Simulation summary

antiperovskite Co<sub>3</sub>ZnC
functional: DFT (PBEsol)
E<sub>f</sub>: -0.05 eV atom⁻¹

LuNbO<sub>4</sub> in #4
functional: DFT (PBEsol)
remark: doubtful: it includes the strain energy of another functional's geometry
E<sub>f</sub>: -3.15 eV atom⁻¹

SnZrGe<sub>2</sub> in #156
functional: DFT (PBE)
E<sub>f</sub>: -0.07 eV atom⁻¹

Pt2SSe3 in P21/m
functional: DFT-LDA
E<sub>f</sub>: -0.40 eV atom⁻¹

TiGe in #216
functional: DFT-LDA
E<sub>f</sub>: 0.48 eV atom⁻¹

GaInAsN in R3m
functional: SCAN
remark: doubtful: it includes the strain energy of another functional's geometry
E<sub>f</sub>: 0.17 eV atom⁻¹

WVN<sub>2</sub> in #25
functional: SCAN
E<sub>f</sub>: -0.81 eV atom⁻¹

CdI<sub>2</sub>, 2D form
functional: rSCAN
E<sub>f</sub>: -0.87 eV atom⁻¹

ZnSnO<sub>2</sub> in #99
functional: r2SCAN meta-GGA
remark: doubtful: it includes the strain energy of another functional's geometry
E<sub>f</sub>: -1.29 eV atom⁻¹

HfTiTa2O8 in C222
functional: vdW-DF-cx
remark: doubtful: it includes the strain energy of another functional's geometry
E<sub>f</sub>: -3.10 eV atom⁻¹

CsPbBr<sub>2</sub>I in #47
functional: TPSS
remark: doubtful: it includes the strain energy of another functional's geometry
E<sub>f</sub>: -1.27 eV atom⁻¹

AlNO<sub>4</sub> in #4
functional: DFT (PBE)
remark: doubtful: it includes the strain energy of another functional's geometry
E<sub>f</sub>: -0.93 eV atom⁻¹

Ni3Pt in R-3m
functional: DFT (PBE)
E<sub>f</sub>: 0.02 eV atom⁻¹

Sc2InAl2N5 in R-3m
functional: PET-MAD-S 1.6+D3(BJ) (machine-learned potential)
E<sub>f</sub>: -1.47 eV atom⁻¹

PbSiGe<sub>2</sub> in #46, Ima2 order
functional: optB88-vdW
remark: doubtful: it includes the strain energy of another functional's geometry
E<sub>f</sub>: 0.26 eV atom⁻¹

NbSeTe in #156
functional: DFT-LDA
remark: doubtful: it includes the strain energy of another functional's geometry
E<sub>f</sub>: -0.65 eV atom⁻¹